Computed values

monolayer SnSe2 on a polar monolayer of α-In2Se3-type In2S3, 1×1 on 1×1 cells, the polar layer strained to fit, the polar layer's dipole towards SnSe2, which lies on its fourfold side | rev-vdW-DF2 with spin-orbit coupling (remark: not checked against measurements) | ECB of SnSe2 on the vacuum scale (zero in the vacuum beneath the polar layer): -6.835 eV